First-principles data

bixbyite In2O3 (space group Ia-3), N–H complex (N(O)–H(i)), charge +1, spin 1/2, about C1 symmetry, nucleus: In with 5 O at 2.15 to 2.23 Å and 1 N at 2.19 Å, 2.19 Å from the atom with the most spin by PBEsol on HSE06 geometries (remark: this charge is never the stable one; the isotropic part lacks core polarization) => A_iso(¹¹⁵In) -163 MHz, axial component of the ¹¹⁵In hyperfine tensor, (A∥ − a_iso)/2 0.34 MHz
InGaZnO4 (space group P2/m), Cr on Ga's site, Ga and Zn ordered in rows, charge +2, spin 1/2, about Cs symmetry, nucleus: In with 6 O at 2.13 to 2.27 Å, 3.61 Å from the atom with the most spin, mean of 2 alike by r2SCAN on HSE06 geometries (remark: the isotropic part lacks core polarization) => A_iso(¹¹⁵In) 35.8 MHz, axial component of the ¹¹⁵In hyperfine tensor, (A∥ − a_iso)/2 2.80 MHz